compound & case & functional & remark & result \\
\hline
NH3 molecule adsorbed on the bare (001) facet of W2N in the tetragonal β-Mo2N structure & coverage 0.68 per nm², intact & r2SCAN+rVV10 & the surface is metastable, as it has a lower form & net charge of the adsorbed species by Bader partitioning 0.07 e; work function change upon adsorption -0.48 eV \\
AlMeCl2 adsorbed on α-quartz SiO2(0001) with 9.7 geminal silanols per nm² & coverage 0.70 per nm², intact & r2SCAN+rVV10 & - & net charge of the adsorbed species by Bader partitioning 0.05 e; adsorbate-induced shift of the vacuum level 0.37 eV \\
H adatom on Ru(0001) already carrying 2.0 CN species/nm² & 1.02 nm² cell & rev-vdW-DF2 & - & net charge of the adsorbed species by Bader analysis -0.26 e; adsorption-induced work function change 0.03 eV; wavenumber of the stiffest harmonic adsorbate mode 1107 cm⁻¹ \\
SiH4 adsorbed on F-terminated Si(100)-(2×1) with one F per dimer atom & coverage 0.85 per nm², intact & r2SCAN+rVV10 & - & net charge of the adsorbed species by Bader partitioning 0.04 e; adsorbate-induced shift of the vacuum level -0.09 eV \\